Task: estimate the HSE12s result for TaCaN2 [I4_1/amd, tetragonal].
Answer: D(E) averaged from about 0.2 eV below to about 0.2 eV above EF 0.263 states/eV per atom

Task: estimate the MS-B86bl result for Sn6AgPt [R-3, rhombohedral].
Answer: D(E) averaged from about 0.2 eV below to about 0.2 eV above EF 0.444 states/eV per atom

Task: estimate the HSE06 result for Al4NiCoRu2 [P4mm, tetragonal].
Answer: D(E) averaged from about 0.2 eV below to about 0.2 eV above EF 0.267 states/eV per atom

Task: estimate the MS2 result for HgIr7 [Fm-3m, cubic].
Answer: D(E) averaged from about 0.2 eV below to about 0.2 eV above EF 0.997 states/eV per atom

Q: What does r2SCAN+D3(BJ) give for 1T-ZrTe2 (+1% uniaxial deformation along [11-20])?
A: The D(E) averaged from about 0.2 eV below to about 0.2 eV above EF is 0.218 states/eV per atom, the avg. Fermi velocity vF is 3.791 10⁵ m/s, the strain energy is 0.648 meV atom⁻¹ and the uniaxial stress σ (positive in tension) is 0.681 GPa.

Task: estimate the HSE06 result for Au4B [R-3m, rhombohedral].
Answer: D(E) averaged from about 0.2 eV below to about 0.2 eV above EF 0.263 states/eV per atom

Q: What does mBEEF give for Mg4Pt2GaPb [P-6m2] (on the lattice of Mg4Pt2GaGe)?
A: The D(E) averaged from about 0.2 eV below to about 0.2 eV above EF is 0.153 states/eV per atom.

When Pt3V (phase not stated) is measured, the ordered moment is 1 μB (for V, 1.7 K, atomically ordered).
Q: What does rev-vdW-DF2 give for TiAl3-type Pt3V?
A: The D(E) averaged from about 0.2 eV below to about 0.2 eV above EF is 0.955 states/eV per atom, the avg. Fermi velocity vF is 3.041 10⁵ m/s, the spin polarization around the Fermi energy is 28.51 % and the maximum spin magnetic moment on a single atom is 0.563 Bohr magnetons.

Task: estimate the r2SCAN+D3(BJ) result for AsTe [Fm-3m, cubic] (+0.5% uniaxial deformation along [001]).
Answer: D(E) averaged from about 0.2 eV below to about 0.2 eV above EF 0.470 states/eV per atom, avg. Fermi velocity vF 16.07 10⁵ m/s, strain energy 0.220 meV atom⁻¹ and uniaxial stress σ (positive in tension) 0.676 GPa

Task: estimate the PBEsol result for ScSiGe [Cmcm, orthorhombic] (keeping the ScAlGe lattice).
Answer: D(E) averaged from about 0.2 eV below to about 0.2 eV above EF 0.382 states/eV per atom

Task: estimate the r2SCAN result for Hf4Si2GeZn [P-6m2, hexagonal].
Answer: D(E) averaged from about 0.2 eV below to about 0.2 eV above EF 0.529 states/eV per atom

Task: estimate the r2SCAN result for NiCo2Mn [I-4m2, tetragonal].
Answer: D(E) averaged from about 0.2 eV below to about 0.2 eV above EF 0.779 states/eV per atom, avg. Fermi velocity vF 3.194 10⁵ m/s, spin polarization around the Fermi energy -61.04 % and maximum spin magnetic moment on a single atom 3.532 Bohr magnetons

Task: estimate the r2SCAN result for MnCr2 [C2/m, monoclinic] ((010)-plane biaxial strain: -1.5%).
Answer: D(E) averaged from about 0.2 eV below to about 0.2 eV above EF 1.090 states/eV per atom, strain energy 9.115 meV atom⁻¹ and direction-averaged in-plane stress σip (positive for tension) -8.961 GPa

Task: estimate the LAK result for WNb2S6 [P-6m2] (at 1 GPa).
Answer: D(E) averaged from about 0.2 eV below to about 0.2 eV above EF 0.573 states/eV per atom

Task: estimate the PBEsol result for Ta2HfC [Cmmm, orthorhombic].
Answer: D(E) averaged from about 0.2 eV below to about 0.2 eV above EF 0.473 states/eV per atom and avg. Fermi velocity vF 4.216 10⁵ m/s

Task: estimate the r2SCAN result for Ru2MgCa2 [Immm, orthorhombic].
Answer: D(E) averaged from about 0.2 eV below to about 0.2 eV above EF 0.316 states/eV per atom, arithmetic mean of the Voigt and Reuss shear moduli 32.43 GPa, polycrystalline Young's modulus (Hill) 85.04 GPa, Poisson's ratio (Voigt–Reuss–Hill average) 0.311, aggregate compressional wave velocity VP 5.039 km s⁻¹ and polycrystalline shear wave velocity 2.639 km s⁻¹

Q: What does r2SCAN give for ordered Hf0.5Ti1.5N [P4mm, tetragonal] (+0.75% uniaxial deformation along [001])?
A: The D(E) averaged from about 0.2 eV below to about 0.2 eV above EF is 0.456 states/eV per atom, the strain energy is 0.530 meV atom⁻¹ and the uniaxial stress σ (positive in tension) is 1.655 GPa.

Task: estimate the SCAN+rVV10 result for NiIrFeNb [Pmmm, orthorhombic] ((001) biaxial strain, ε∥ = -4.5%, ε⊥ = 0).
Answer: D(E) averaged from about 0.2 eV below to about 0.2 eV above EF 0.447 states/eV per atom, avg. Fermi velocity vF 4.655 10⁵ m/s, spin polarization around the Fermi energy -43.73 % and maximum spin magnetic moment on a single atom 1.858 Bohr magnetons

Task: estimate the r2SCAN result for MnCrW2 [Fm-3m, cubic] (keeping the Nb2CrMn lattice).
Answer: D(E) averaged from about 0.2 eV below to about 0.2 eV above EF 0.766 states/eV per atom, avg. Fermi velocity vF 3.666 10⁵ m/s, spin polarization around the Fermi energy 53.34 %, arithmetic mean of the Voigt and Reuss shear moduli 88.86 GPa, polycrystalline Young's modulus (Hill) 229.8 GPa and C11 296.1 GPa

Q: What does r2SCAN give for ordered MgCuP0.5As0.5 [P-6m2, hexagonal]?
A: The D(E) averaged from about 0.2 eV below to about 0.2 eV above EF is 0.078 states/eV per atom.

Task: estimate the PBEsol result for LuRhIn5 [P4/mmm].
Answer: D(E) averaged from about 0.2 eV below to about 0.2 eV above EF 0.322 states/eV per atom

Task: estimate the PBEsol+U result for full-Heusler PbPd2Dy.
Answer: D(E) averaged from about 0.2 eV below to about 0.2 eV above EF 2.194 states/eV per atom, avg. Fermi velocity vF 1.382 10⁵ m/s, spin polarization around the Fermi energy -76.62 % and maximum spin magnetic moment on a single atom 4.845 Bohr magnetons

Task: estimate the LDA result for Ag3Ni4 [I4/mmm, tetragonal].
Answer: D(E) averaged from about 0.2 eV below to about 0.2 eV above EF 1.302 states/eV per atom, spin polarization around the Fermi energy -69.78 % and maximum spin magnetic moment on a single atom 0.485 Bohr magnetons

Q: What does HSE03 give for La2Mg [I4/mmm, tetragonal]?
A: The D(E) averaged from about 0.2 eV below to about 0.2 eV above EF is 1.044 states/eV per atom and the avg. Fermi velocity vF is 3.808 10⁵ m/s.

Task: estimate the LDA result for SrMoO3 [Imma] (-0.75% uniaxial strain along [001]) (remark: doubtful).
Answer: D(E) averaged from about 0.2 eV below to about 0.2 eV above EF 0.382 states/eV per atom

Task: estimate the LDA result for ZnAuRhNb [I-4m2, tetragonal].
Answer: D(E) averaged from about 0.2 eV below to about 0.2 eV above EF 0.866 states/eV per atom and avg. Fermi velocity vF 2.533 10⁵ m/s

Q: What does WC give for BiU2N2 [I4/mmm, tetragonal] ((001)-plane biaxial strain: +1.6%)?
A: The D(E) averaged from about 0.2 eV below to about 0.2 eV above EF is 1.692 states/eV per atom, the spin polarization around the Fermi energy is 97.48 % and the maximum spin magnetic moment on a single atom is 1.379 Bohr magnetons.

Task: estimate the PBEsol result for PtRuW2 [P4/mmm, tetragonal] (remark: doubtful).
Answer: D(E) averaged from about 0.2 eV below to about 0.2 eV above EF 0.477 states/eV per atom

Task: estimate the r2SCAN-L result for Sn6AuPd [R-3, rhombohedral] (keeping the NiAuSn6 lattice).
Answer: D(E) averaged from about 0.2 eV below to about 0.2 eV above EF 0.410 states/eV per atom

Task: estimate the PBEsol result for In3Rh4Sc [Pmmm, orthorhombic] (+3% uniaxial deformation along [010]).
Answer: D(E) averaged from about 0.2 eV below to about 0.2 eV above EF 0.327 states/eV per atom, strain energy 6.618 meV atom⁻¹ and uniaxial stress σ (positive in tension) 4.495 GPa

Task: estimate the PBEsol result for MgZr2N [Cmcm, orthorhombic].
Answer: D(E) averaged from about 0.2 eV below to about 0.2 eV above EF 0.545 states/eV per atom, arithmetic mean of the Voigt and Reuss shear moduli 66.28 GPa, polycrystalline Young's modulus (Hill) 164.8 GPa, Poisson's ratio (Voigt–Reuss–Hill average) 0.243, aggregate compressional wave velocity VP 6.044 km s⁻¹ and polycrystalline shear wave velocity 3.521 km s⁻¹

Task: estimate the PBEsol result for NbScCN [P-6m2, hexagonal].
Answer: D(E) averaged from about 0.2 eV below to about 0.2 eV above EF 0.368 states/eV per atom